HSE06+D3(BJ) predicts that a 2D sheet of monoclinic AsP in P2_1/m (number of layers: 4) has an electron affinity (EA) of 4.3 eV.